First-principles data

| Compound | Symmetry | Case | Method | Remark | Formation energy [eV] |
|---|---|---|---|---|---|
| Ru2NiAl2 | I4mm | neutral Al vacancy (8-fold site), 25-atom cell, from the pure elements | GGA-PBEsol | - | 3.89 |
| SrRh6Ge3Si | P-6m2 | neutral interstitial Si (Si_i), 33-atom cell, from the pure elements | HSE06 hybrid DFT | doubtful: it includes the strain energy of another functional's geometry | 1.87 |
| NbCo2Te3 | P2_1/m | neutral interstitial Co (Co_i), 24-atom cell, from the pure elements | r²SCAN+rVV10 | - | 0.39 |
| SnSi2 | P2/m | neutral Si vacancy (site 1 of 4), 24-atom cell, Sn-rich | r2SCAN meta-GGA | - | 1.79 |
| HFeO2 | P1 | neutral vacancy on the O sublattice (V_O) (site 3 of 4), 32-atom cell, from the pure elements | optB88-vdW | doubtful: it includes the strain energy of another functional's geometry | 3.85 |
| SrRh6Sn3As | P-6m2 | neutral vacancy on the Rh sublattice (V_Rh) (11-fold site), 33-atom cell, from the pure elements | GGA-PBEsol | - | 1.41 |
| Sc3O | P6322 | neutral Sc vacancy, 24-atom cell, O-rich | MACE-MPA-0 (machine-learned potential) | - | -0.21 |
| TiIrAl3 | Pm-3m | neutral Ti vacancy, 30-atom cell, from the pure elements | MACE-MPA-0 (machine-learned potential) | - | 0.22 |
| Cu6TaVTe8 | P-4m2 | neutral vacancy on the Te sublattice (v_Te) (next to 3 Cu and 1 V), 32-atom cell, from the pure elements | GGA-PBEsol | - | 3.37 |
| Hf4ZrTiN6 | P3 | neutral vacancy on the Hf sublattice (V_Hf) (site 1 of 2), 36-atom cell, from the pure elements | HSE06 hybrid DFT | doubtful: it includes the strain energy of another functional's geometry | 3.66 |
| La4B2N5 | C2/m | neutral La vacancy (10-fold site), 33-atom cell, from the pure elements | SevenNet-l3i5 (machine-learned potential) | - | 3.57 |
| La2Pd4InGe3 | P-4m2 | neutral O at an interstitial site (O_i), 30-atom cell, from the pure elements | SevenNet-l3i5 (machine-learned potential) | - | -2.05 |
| Ca3Pd4Al4 | I-42m | neutral vacancy on the Pd sublattice (V_Pd), 33-atom cell, from the pure elements | HSE06 hybrid DFT | doubtful: it includes the strain energy of another functional's geometry | 2.23 |
| In4GaAs3Sb2 | Cm | neutral In vacancy (site 4 of 4), 30-atom cell, from the pure elements | PET-OMat-S (machine-learned potential) | - | 2.64 |
| Ag5Cu3 | P-4m2 | neutral Ag vacancy (site 2 of 4), 32-atom cell, Cu-rich | GGA-PBEsol | - | 1.06 |
| KTiS2 | R3m | neutral vacancy on the Ti sublattice (V_Ti), 28-atom cell, from the pure elements | HSE06 hybrid DFT | doubtful: it includes the strain energy of another functional's geometry | 2.23 |